First-principles data

We ran HISS on MnRhCoSi [F-43m] and found that its elastic stiffness constant C44 is 106.4 GPa, its highest spin magnetic moment among all atomic sites is 3.995 μB, its ν_VRH is 0.283, its v_L (polycrystal) is 5.967 km s⁻¹, its transverse sound velocity v_t of the polycrystalline aggregate is 3.280 km s⁻¹ and its Debye temperature derived from elastic moduli is 469.6 K.
We ran SevenNet-l3i5 (machine-learned potential) on BeZnGe2Bi4 [I-4, tetragonal] and found that its elastic stiffness constant C44 is 8.67 GPa, its ν_VRH is 0.401, its v_L (polycrystal) is 2.666 km s⁻¹, its transverse sound velocity v_t of the polycrystalline aggregate is 1.086 km s⁻¹ and its Debye temperature derived from elastic moduli is 116.7 K.
When the Ta-V-Pt-Al compound TaVPt2Al2 [P-4m2, tetragonal] is calculated with LDA, the elastic stiffness constant C44 is 88.33 GPa, the ν_VRH is 0.321, the v_L (polycrystal) is 5.097 km s⁻¹, the transverse sound velocity v_t of the polycrystalline aggregate is 2.619 km s⁻¹ and the Debye temperature derived from elastic moduli is 339.7 K.
When RuCuTi2 [Fm-3m] is calculated with PBEsol, the elastic stiffness constant C44 is 82.05 GPa, the ν_VRH is 0.394, the v_L (polycrystal) is 5.642 km s⁻¹, the transverse sound velocity v_t of the polycrystalline aggregate is 2.364 km s⁻¹ and the Debye temperature derived from elastic moduli is 329.9 K.
When the vanadium telluride VTe4 [P4/mcc, tetragonal] is calculated with PBEsol, the elastic stiffness constant C44 is 7.16 GPa, the ν_VRH is 0.315, the v_L (polycrystal) is 2.946 km s⁻¹, the transverse sound velocity v_t of the polycrystalline aggregate is 1.532 km s⁻¹ and the Debye temperature derived from elastic moduli is 169.9 K.
We ran rVV10 on the Ru-Ni-Cu-Ga compound RuNiCuGa [F-43m, cubic] and found that its elastic stiffness constant C44 is 100.7 GPa and its ν_VRH is 0.356.
When the Sr-Mg-Zn compound SrMgZn3 [I-4m2, tetragonal] is calculated with PET-MAD-S 1.6 (machine-learned potential), the elastic stiffness constant C44 is 27.51 GPa and the ν_VRH is 0.345.
We ran PET-MAD-S 1.6 (machine-learned potential) on AgGaSn2 [P4/mmm] and found that its elastic stiffness constant C44 is 13.64 GPa, its ν_VRH is 0.410, its v_L (polycrystal) is 2.897 km s⁻¹, its transverse sound velocity v_t of the polycrystalline aggregate is 1.131 km s⁻¹ and its Debye temperature derived from elastic moduli is 135.8 K.